Simulation summary

ZrHfSi2C4 (space group P3m1, trigonal) / HSE / photon energy at which the absorption coefficient reaches 10 μm⁻¹: 1.578 eV / 589 nm reflectivity: 36.21 % / optical constant n at 589 nm: 3.379 / imaginary refractive index (589 nm): 1.419 / optical constant n at 193 nm: 2.789 / imaginary refractive index (193 nm): 2.040
ZnGaInO4 (space group Cm, monoclinic) / HSE12 / photon energy at which the absorption coefficient reaches 10 μm⁻¹: 5.026 eV / 589 nm reflectivity: 9.280 % / optical constant n at 589 nm: 1.876 / imaginary refractive index (589 nm): 0.000 / optical constant n at 193 nm: 2.032 / imaginary refractive index (193 nm): 0.361
Zn6TeSe5 (space group C2, monoclinic) / r²SCAN / photon energy at which the absorption coefficient reaches 10 μm⁻¹: 2.923 eV / 589 nm reflectivity: 28.89 % / optical constant n at 589 nm: 3.319 / imaginary refractive index (589 nm): 0.133 / optical constant n at 193 nm: 1.703 / imaginary refractive index (193 nm): 2.321
CuAgB2C8N8 (space group F-43m) / B1WC / photon energy at which the absorption coefficient reaches 10 μm⁻¹: 4.697 eV / 589 nm reflectivity: 6.668 % / optical constant n at 589 nm: 1.696 / imaginary refractive index (589 nm): 0.000 / optical constant n at 193 nm: 1.560 / imaginary refractive index (193 nm): 0.751
LaBiO2Br2 (space group P4mm) / r2SCAN+rVV10 / photon energy at which the absorption coefficient reaches 10 μm⁻¹: 4.014 eV / 589 nm reflectivity: 17.48 % / optical constant n at 589 nm: 2.437 / imaginary refractive index (589 nm): 0.000 / optical constant n at 193 nm: 2.170 / imaginary refractive index (193 nm): 1.898
Nb2ScYO8 (space group I-4, tetragonal) / GGA-PBEsol / photon energy at which the absorption coefficient reaches 10 μm⁻¹: 3.980 eV / 589 nm reflectivity: 18.42 % / optical constant n at 589 nm: 2.504 / imaginary refractive index (589 nm): 0.000 / optical constant n at 193 nm: 2.719 / imaginary refractive index (193 nm): 1.307
InAl2GaMg2O8 (space group Cm, monoclinic) / HSE / photon energy at which the absorption coefficient reaches 10 μm⁻¹: 5.987 eV / 589 nm reflectivity: 7.183 % / optical constant n at 589 nm: 1.732 / imaginary refractive index (589 nm): 0.000 / optical constant n at 193 nm: 1.940 / imaginary refractive index (193 nm): 0.211
V2SeS3H2 (space group Pm, monoclinic) / HSE12 / photon energy at which the absorption coefficient reaches 10 μm⁻¹: 2.852 eV / 589 nm reflectivity: 34.94 % / optical constant n at 589 nm: 3.891 / imaginary refractive index (589 nm): 0.001 / optical constant n at 193 nm: 1.901 / imaginary refractive index (193 nm): 2.619
pyrochlore-type Sc2Si2O7 / HSE / photon energy at which the absorption coefficient reaches 10 μm⁻¹: 6.453 eV / 589 nm reflectivity: 10.25 % / optical constant n at 589 nm: 1.942 / imaginary refractive index (589 nm): 0.000 / optical constant n at 193 nm: 2.496 / imaginary refractive index (193 nm): 0.142 [experimental value: Sc2Si2O7 (thortveitite, C2/m): refractive index 1.756 (single crystal, at 589 nm, least principal value)]
AgZnInS3 (space group P1) / HSE / photon energy at which the absorption coefficient reaches 10 μm⁻¹: 3.380 eV / 589 nm reflectivity: 19.54 % / optical constant n at 589 nm: 2.578 / imaginary refractive index (589 nm): 0.118 / optical constant n at 193 nm: 2.633 / imaginary refractive index (193 nm): 1.254
GaAlBaB2O7 (space group R3, rhombohedral) / GGA-PBEsol / photon energy at which the absorption coefficient reaches 10 μm⁻¹: 6.116 eV / 589 nm reflectivity: 6.340 % / optical constant n at 589 nm: 1.673 / imaginary refractive index (589 nm): 0.000 / optical constant n at 193 nm: 2.003 / imaginary refractive index (193 nm): 0.333
TiBaAsPO8 (space group P3, trigonal) / r²SCAN / photon energy at which the absorption coefficient reaches 10 μm⁻¹: 3.625 eV / 589 nm reflectivity: 11.07 % / optical constant n at 589 nm: 1.997 / imaginary refractive index (589 nm): 0.000 / optical constant n at 193 nm: 1.942 / imaginary refractive index (193 nm): 0.544
AgNa5As2 (space group C2/m, monoclinic) / HSE / photon energy at which the absorption coefficient reaches 10 μm⁻¹: 2.035 eV / 589 nm reflectivity: 32.24 % / optical constant n at 589 nm: 3.522 / imaginary refractive index (589 nm): 0.585 / optical constant n at 193 nm: 1.007 / imaginary refractive index (193 nm): 1.762
MgPtO3 (space group R3c) / r²SCAN / photon energy at which the absorption coefficient reaches 10 μm⁻¹: 2.179 eV / 589 nm reflectivity: 33.24 % / optical constant n at 589 nm: 3.676 / imaginary refractive index (589 nm): 0.398 / optical constant n at 193 nm: 1.229 / imaginary refractive index (193 nm): 1.199
BaTeS3 (space group Pnma, orthorhombic) / HSEsol / photon energy at which the absorption coefficient reaches 10 μm⁻¹: 2.982 eV / 589 nm reflectivity: 26.26 % / optical constant n at 589 nm: 3.103 / imaginary refractive index (589 nm): 0.000 / optical constant n at 193 nm: 2.271 / imaginary refractive index (193 nm): 1.528
SnC6Si (space group I-4, tetragonal) / HSE / photon energy at which the absorption coefficient reaches 10 μm⁻¹: 4.505 eV / 589 nm reflectivity: 21.71 % / optical constant n at 589 nm: 2.745 / imaginary refractive index (589 nm): 0.000 / optical constant n at 193 nm: 3.494 / imaginary refractive index (193 nm): 1.057
FrLi2AgS2 (space group C2/m) / GGA-PBEsol / photon energy at which the absorption coefficient reaches 10 μm⁻¹: 3.050 eV / 589 nm reflectivity: 14.11 % / optical constant n at 589 nm: 2.204 / imaginary refractive index (589 nm): 0.000 / optical constant n at 193 nm: 1.419 / imaginary refractive index (193 nm): 0.736
Al4GaAs2Sb3 (space group Cm, monoclinic) / HSE / photon energy at which the absorption coefficient reaches 10 μm⁻¹: 2.567 eV / 589 nm reflectivity: 32.27 % / optical constant n at 589 nm: 3.626 / imaginary refractive index (589 nm): 0.121 / optical constant n at 193 nm: 1.139 / imaginary refractive index (193 nm): 2.577
Al2Ga3ScN6 (space group P2, monoclinic) / GGA-PBEsol (remark: doubtful: it relaxed to a cell whose proportions differ from the given one's by over 8%) / photon energy at which the absorption coefficient reaches 10 μm⁻¹: 3.778 eV / 589 nm reflectivity: 19.22 % / optical constant n at 589 nm: 2.562 / imaginary refractive index (589 nm): 0.000 / optical constant n at 193 nm: 2.348 / imaginary refractive index (193 nm): 1.875
PtSnS2Se2 (space group C2/m, monoclinic) / rSCAN / photon energy at which the absorption coefficient reaches 10 μm⁻¹: 1.654 eV / 589 nm reflectivity: 39.57 % / optical constant n at 589 nm: 4.100 / imaginary refractive index (589 nm): 1.062 / optical constant n at 193 nm: 2.095 / imaginary refractive index (193 nm): 1.926
Na3LiTi4Ir4Sn4 (space group P-43m) / SCAN+rVV10 / photon energy at which the absorption coefficient reaches 10 μm⁻¹: 1.698 eV / 589 nm reflectivity: 57.47 % / optical constant n at 589 nm: 6.017 / imaginary refractive index (589 nm): 2.712 / optical constant n at 193 nm: 1.884 / imaginary refractive index (193 nm): 2.299
AgCuLi10O8 (space group C2/m, monoclinic) / mBJ / photon energy at which the absorption coefficient reaches 10 μm⁻¹: 2.788 eV / 589 nm reflectivity: 13.15 % / optical constant n at 589 nm: 2.138 / imaginary refractive index (589 nm): 0.000 / optical constant n at 193 nm: 1.416 / imaginary refractive index (193 nm): 0.048
Cd8SeTe7 (space group Pmm2, orthorhombic) / GGA-PBEsol / photon energy at which the absorption coefficient reaches 10 μm⁻¹: 2.099 eV / 589 nm reflectivity: 31.17 % / imaginary refractive index (589 nm): 0.474
Ag2CdSnTe3Se (space group Cm) / M06-2X / photon energy at which the absorption coefficient reaches 10 μm⁻¹: 3.352 eV / 589 nm reflectivity: 19.75 % / optical constant n at 589 nm: 2.600 / imaginary refractive index (589 nm): 0.000 / optical constant n at 193 nm: 2.913 / imaginary refractive index (193 nm): 1.224